DFT results

When CdS (α (hexagonal), P63mc) is measured, the formation enthalpy is -162 kJ/mol (298 K). Calculations on rock-salt cadmium monosulfide (Fm3̄m, no. 225) with r2SCAN meta-GGA yield a formation energy of -0.73 eV/atom.
With HSE06+D3, we obtain for monoclinic Be1 Br4 Cs3 H1 (C2/m, no. 12) a volume of 34.2 Å³/atom.
With r2SCAN meta-GGA, we obtain for cubic Al7 Zn1 (Fm3̄m, no. 225) a net magnetic moment of 0.00 μB/atom.
With r2SCAN linear response, we obtain for tetragonal As3 Au1 Mn4 Rb2 (P4/mmm, no. 123) a Curie-Weiss temperature by linear response of -2508 K.
Calculations on monoclinic Cr1 O6 Ta1 Ti1 (Cm, no. 8) with r2SCAN meta-GGA yield a largest atomic moment of 2.39 μB, a magnetisation of 0.00 T and a lead of parallel spins over the best other order of -3 meV per magnetic atom.
With r2SCAN+U, we obtain for Rb2FeO3 (Cmcm) a density of 3.79 g/cm³.
With r2SCAN meta-GGA, we obtain for tetragonal Cl5 Fe1 Tl3 (I4/mcm, no. 140) a net magnetic moment of 0.00 μB/atom.
Calculations on orthorhombic Ca1 Sr1 Zn4 (Imm2, no. 44) with r2SCAN meta-GGA yield a volume of 22.0 Å³/atom.
With r2SCAN meta-GGA, we obtain for hexagonal Ga1 Ni2 (P6₃/mmc, no. 194) a formation energy of -0.30 eV/atom.
With r2SCAN meta-GGA, we obtain for cubic Br1 Na6 O5 V1 (F4̄3m, no. 216) a net magnetic moment of 0.00 μB/atom.
In experiments on ReO2 (orthorhombic, Pbcn), the density is 11.4 g/cm³ (high-temperature form). Calculations on tetragonal ReO₂ (rhenium(IV) oxide) (I4/mcm, no. 140) with DFT (PBE) yield a density of 12.05 g/cm³, an energy above competing phases of 1016 meV/atom, a cohesive energy of 5.17 eV/atom and a states at Fermi level of 0.58 per eV per atom.
With DFT (PBE), we obtain for tetragonal C2 Os1 U2 (I4/mmm, no. 139) a density of 15.37 g/cm³, an energy above competing phases of -61 meV/atom, a cohesive energy of 7.54 eV/atom and a states at Fermi level of 1.55 per eV per atom.
With r2SCAN+rVV10, we obtain for Fe2S (Cmcm) a volume of 15.6 Å³/atom.
Calculations on monoclinic F15 Fe3 Mn2 (C2, no. 5) (element: Mn) with r2SCAN+U+V (U and V by linear response) yield a largest moment of an atom by r2SCAN+U+V of 4.09 μB.
With r2SCAN meta-GGA, we obtain for triclinic F24 Mg1 Na8 Ni4 Sr3 (P1, no. 1) a specific energy as a cathode for Na of 913 Wh/kg.
In the lab, Al1 Fe1 O5 P1 (monoclinic) shows a density of 3.14 g/cm³ (calculated from X-ray cell). With r2SCAN+U, we obtain for monoclinic Al1 Fe1 O5 P1 (P2₁/c, no. 14) a density of 3.14 g/cm³ and an energy above competing phases of -4 meV/atom.